Calculated properties

orthorhombic CaIrPb₂ [Cmcm, No. 63] (+2% (001) biaxial strain, out-of-plane dimension fixed) was studied in r²SCAN, where its theoretical energy band gap equals 0.00 eV.
Within PBEsol+DMFT, InMnVF6 [P312] (-3.6% uniaxial strain along [11-20], other dimensions held) is found to have a theoretical energy band gap of 0.00 eV.